Calculated properties

When thermal Ru ALD (Ru(acac)2(CO)2 + SiH4) on Ru(10-11) (doses: 10 Pa for 2 s then 100 Pa for 10 s, with 5 s purges, acac: acetylacetonate) is calculated with a mean-field microkinetic model on optB88-vdW//rev-vdW-DF2 (worse than guessing on published processes) (remark: this model missed its lab check; the precursor already loosens a ligand as it lands; the model has no sink for the precursor's carbon, so any that stays limits growth; no growth of Ru, with solid Si favoured; that may be false, as this functional puts deposition too far uphill), the net Ru growth per cycle (100 °C) is 0.00 atoms/nm², the net Ru growth per cycle (200 °C) is 0.00 atoms/nm², the net Ru growth per cycle (300 °C) is 0.00 atoms/nm² and the net Ru growth per cycle (400 °C) is 0.00 atoms/nm².
When thermal ALD of RuAl on Al-terminated RuAl(100) from Ru(chd)(CO)3, then Al(CH3)3 (doses: 10 Pa for 2 s then 100 Pa for 10 s, with 5 s purges, chd: 1,3-cyclohexadiene) is calculated with a mean-field microkinetic model on r²SCAN+rVV10//rev-vdW-DF2 (worse than guessing on published processes) (remark: this model missed its lab check; growth from the precursor alone may be false; the model has no sink for the precursor's carbon, so any that stays limits growth; the cycles deposit an excess of the co-reactant's metal, with solid Al2O3 favoured; the co-reactant alone keeps depositing its own metal), the net Ru growth per cycle (400 °C) is 0.0051 atoms/nm².